Task: estimate the rVV10 result for HgCd$_{2}$S$_{2}$Se (space group No. 1).
Answer: conduction-band effective mass 0.28 m_e

Task: estimate the AM05 result for Rb$_{3}$Cs$_{3}$H$_{3}$BrCl$_{2}$ (space group No. 8).
Answer: conduction-band effective mass 0.49 m_e

Task: estimate the r2SCAN+rVV10 result for Y2AlInI8 (space group P-1) (remark: doubtful).
Answer: conduction-band effective mass 0.90 m_e

Task: estimate the DFT (LDA) result for ordered In$_{0.4}$Al$_{0.6}$P (space group No. 119).
Answer: conduction-band effective mass 0.36 m_e

Task: estimate the hybrid DFT (HSE06) result for CdHg3Se2STe (space group Cm) (remark: doubtful: the gap is so narrow that the bands may be inverted).
Answer: conduction-band effective mass 0.03 m_e

Task: estimate the DFT (r2SCAN) result for In$_{2}$BaP$_{2}$ (space group No. 194).
Answer: conduction-band effective mass 0.09 m_e

Q: What does hybrid DFT (HSE06) give for MgPb3Sn2Te6 (space group C2/m) (remark: doubtful)?
A: The conduction-band effective mass is 0.20 m_e.

Task: estimate the r2SCAN+rVV10 result for InSbS$_{3}$ (space group No. 31).
Answer: conduction-band effective mass 0.43 m_e

Q: What does DFT (PBEsol) give for BiMgRb (space group No. 129)?
A: The conduction-band effective mass is 0.06 m_e.

Q: What does MS1 give for NbSrSbO$_{6}$ (space group No. 8) (remark: doubtful)?
A: The conduction-band effective mass is 0.73 m_e.

Q: What does DFT (r2SCAN) give for OsCaBaO$_{6}$ (space group No. 143)?
A: The conduction-band effective mass is 1.39 m_e.

Task: estimate the r2SCAN+D4 result for MgGaInO$_{4}$ (space group No. 74).
Answer: conduction-band effective mass 0.29 m_e